Simulation summary

With r²SCAN+rVV10, we obtain for Fe on Cd's site in wurtzite CdSe (P63mc) a distance from the Fe atom to its nearest neighbour, Se (charge 0) of 2.47 Å and a displacement of the Fe atom from the lattice site (charge 0) of 0.02 Å.